{"compound": "BaRhO6I", "space_group": "P312", "system": "+4.5% shear deformation between [11-20] and [0001]", "method": "DFT (r2SCAN)", "lowest zone-center optical phonon frequency (negative if imaginary) [cm-1]": 72.57, "mean high-frequency relative permittivity": 4.324, "zero-frequency electronic refractive index (directional average)": 2.079}
{"compound": "Al5N2As3", "space_group": "R3m", "system": "in the unit cell of Ga5N2As3", "method": "DFT (r2SCAN)", "lowest zone-center optical phonon frequency (negative if imaginary) [cm-1]": 60.70}
{"compound": "CdHg2ZnTe4", "space_group": "P-4m2", "system": "+1% equibiaxial strain in (110)", "method": "GAM", "lowest zone-center optical phonon frequency (negative if imaginary) [cm-1]": 15.25}
{"compound": "Ti6TeSe3", "space_group": "Amm2", "method": "rVV10", "lowest zone-center optical phonon frequency (negative if imaginary) [cm-1]": 73.13}
{"compound": "Ga5P2As2Sb", "space_group": "R3m", "method": "PET-MAD-S 1.6 (machine-learned potential)", "lowest zone-center optical phonon frequency (negative if imaginary) [cm-1]": 43.59}
{"compound": "WMoSe4", "space_group": "Cm", "system": "at 6 GPa", "method": "optPBE-vdW", "lowest zone-center optical phonon frequency (negative if imaginary) [cm-1]": 100.8}
{"compound": "AsSO3F", "space_group": "P2_1/m", "method": "DFT (r2SCAN)", "lowest zone-center optical phonon frequency (negative if imaginary) [cm-1]": -122.0}
{"compound": "Ba2PtSe", "space_group": "P4/mmm", "method": "DFT (PBEsol)", "lowest zone-center optical phonon frequency (negative if imaginary) [cm-1]": 39.21}
{"compound": "CaMgIn2", "space_group": "Fm-3m", "method": "SevenNet-l3i5 (machine-learned potential)", "lowest zone-center optical phonon frequency (negative if imaginary) [cm-1]": 77.42}
{"compound": "Pd2Al", "space_group": "Cmc2_1", "system": "in the unit cell of Au2Al", "method": "PET-MAD-S 1.6 (machine-learned potential)", "lowest zone-center optical phonon frequency (negative if imaginary) [cm-1]": 64.72}
{"compound": "In4AlPAs4", "space_group": "R3m", "system": "under uniaxial strain of -1% in the [11-20] direction", "method": "PET-OMat-S (machine-learned potential)", "lowest zone-center optical phonon frequency (negative if imaginary) [cm-1]": 33.47}
{"compound": "alpha-VIr", "space_group": "Cmmm", "method": "MACE-MPA-0 (machine-learned potential)", "lowest zone-center optical phonon frequency (negative if imaginary) [cm-1]": 90.21}